Computed values

When GeNbSiTaV2 [Pm] is calculated with r2SCAN, the average of the 5 shortest interatomic distances from the Nb site is 2.636 angstrom.